* tetragonal Ta-W compound Ta₈W(100) (I4/mmm), 9.8 Å thick film: DFT-PBEsol surface energy per unit area 2.83 J m⁻²
* orthorhombic NbFeGe (niobium iron germanide) (Pnma), (010) surface plane, 7.6 Å thick film: r2SCAN+rVV10 surface energy per unit area 2.05 J m⁻²
* TaMoO4 (Cmmm), (100) surface, 10.4 Å film: BEEF-vdW (remark: doubtful: it includes the strain energy of another functional's geometry) surface energy per unit area 0.94 J m⁻²
* tetragonal Co-Ag-Cu compound CoAg₂Cu₂(101) (I4/mmm), 8.1 Å thick film: DFT (r2SCAN) surface energy per unit area 1.60 J m⁻²
* Rb3AuSn4 (Pmmn), (001) surface, 13.1 Å film: SevenNet-0 (machine-learned potential) surface energy per unit area 0.22 J m⁻²
* Pt2Pd7 (P-62m), (10-10) surface, 19.7 Å film: vdW-DF-cx (remark: doubtful: it includes the strain energy of another functional's geometry) surface energy per unit area 2.01 J m⁻²
* rhombohedral Zr₂GaC (zirconium gallium carbide) (R-3m), (11-20) surface plane, 6.6 Å thick film: PET-OMAD-S (machine-learned potential) surface energy per unit area 2.23 J m⁻²
* monoclinic SrSb₂ (strontium antimonide) (P2₁/m), (110) surface plane, 9.5 Å thick film: hybrid DFT (HSE06) (remark: doubtful: it includes the strain energy of another functional's geometry) surface energy per unit area 0.54 J m⁻²
* orthorhombic Pt-Au-Ga compound PtAuGa₂(010) (Pmc2₁), 12.7 Å thick film: r2SCAN+SOC (remark: doubtful: it includes the strain energy of another functional's geometry) surface energy per unit area 1.34 J m⁻²
* monoclinic Co-Ag-Cu-Al compound Co₂AgCu₂Al₅(010) (Cm), 8.0 Å thick film: PET-OMat-S (machine-learned potential) surface energy per unit area 1.41 J m⁻²
* hexagonal Yb-Mg-Sn compound YbMgSn(10-10) (P-62m), 6.5 Å thick film: DFT (r2SCAN) surface energy per unit area 1.07 J m⁻²
* L10 AuCu(101), 19.9 Å thick film: hybrid DFT (HSE06) (remark: doubtful: it includes the strain energy of another functional's geometry) surface energy per unit area 1.05 J m⁻²
* monoclinic ZrVS₄ (zirconium vanadium sulfide) (Pc), (010) surface plane, 6.0 Å thick film: hybrid DFT (HSE06) (remark: doubtful: it includes the strain energy of another functional's geometry) surface energy per unit area 0.24 J m⁻²
* cubic YbPtSb (ytterbium platinum antimonide) (F-43m), (110) surface plane, 9.2 Å thick film: hybrid DFT (HSE06) (remark: doubtful: it includes the strain energy of another functional's geometry) surface energy per unit area 0.75 J m⁻²
* Zr2N2S (P-3m1), (11-20) surface, 3.6 Å film: TPSS (remark: doubtful: it includes the strain energy of another functional's geometry) surface energy per unit area 1.49 J m⁻²
* Hf2MnRh (Fm-3m), (110) surface, 4.5 Å film: CHGNet 0.3.0 (machine-learned potential) surface energy per unit area 1.18 J m⁻²
* monoclinic BaSn₂O₃ (barium tin oxide) (C2/c), (110) surface plane, 15.0 Å thick film: DFT (r2SCAN) surface energy per unit area 0.45 J m⁻²
* monoclinic MoRuGe₄ (molybdenum ruthenium germanide) (P2₁/m), (100) surface plane, 18.9 Å thick film: DFT (LDA) (remark: doubtful: it includes the strain energy of another functional's geometry) surface energy per unit area 1.44 J m⁻²
* rhombohedral Co-Ni compound Co₃Ni₂(0001) (R-3m), 10.0 Å thick film: MACE-MPA-0 (machine-learned potential) surface energy per unit area 1.90 J m⁻²
* rhombohedral As1 Cu1 Ge1 S1(11-20) (R3m), 7.6 Å thick film: HSE12s (remark: doubtful: it includes the strain energy of another functional's geometry) surface energy per unit area 0.60 J m⁻²
* tetragonal Sc-Zr-Ru compound ScZr₅Ru₄(101) (P4/mmm), 12.7 Å thick film: PET-OMat-S (machine-learned potential) surface energy per unit area 1.95 J m⁻²
* hexagonal Ru-Ir compound Ru₅Ir(10-10) (P-62m), 8.1 Å thick film: r2SCAN+SOC surface energy per unit area 3.64 J m⁻²
* monoclinic Ba1 Se2 Te1(001) (C2/c), 14.4 Å thick film: hybrid DFT (HSE06) (remark: doubtful: it includes the strain energy of another functional's geometry) surface energy per unit area 0.14 J m⁻²
* rhombohedral Co-Pt-Cu compound CoPt₂Cu₂(10-11) (R-3m), 9.2 Å thick film: EAM (force field) surface energy per unit area 2.45 J m⁻²
* monoclinic Ti-Ta-W compound Ti₄Ta₄W₃(100) (C2/m), 14.4 Å thick film: EAM (force field) surface energy per unit area 1.50 J m⁻²
* hexagonal Hf-Ru-Ga compound HfRuGa(10-10) (P-62m), 18.2 Å thick film: DFT-PBEsol surface energy per unit area 2.50 J m⁻²
* hexagonal U-Pd-Sn compound UPdSn(10-10) (P6₃/mmc), 4.3 Å thick film: PBEsol+D3(BJ) (remark: doubtful: it includes the strain energy of another functional's geometry) surface energy per unit area 2.06 J m⁻²
* cubic Ti-Nb compound TiNb(110) (Pm-3m), 13.7 Å thick film: MACE-MPA-0 (machine-learned potential) surface energy per unit area 1.64 J m⁻²
* rhombohedral Mg-Bi compound Mg₃Bi₂(0001) (R-3c), 11.5 Å thick film: LAK (remark: doubtful: it includes the strain energy of another functional's geometry) surface energy per unit area 0.31 J m⁻²
* tetragonal Hf-Cr-In compound Hf₂CrIn(110) (P4/mmm), 11.5 Å thick film: DFT (r2SCAN) (remark: doubtful: the cells may be in different spin or electronic states, so their differences needn't come from the stated change) surface energy per unit area 1.58 J m⁻²
* perite (PbBiO₂Cl), (110) surface plane, 20.4 Å thick film: PET-MAD-S 1.6+D3(BJ) (machine-learned potential) surface energy per unit area 0.59 J m⁻²
* tetragonal Sc-Ni-Al compound ScNi₂Al₂(100) (P4/nmm), 7.6 Å thick film: vdW-DF-cx (remark: doubtful: it includes the strain energy of another functional's geometry) surface energy per unit area 1.80 J m⁻²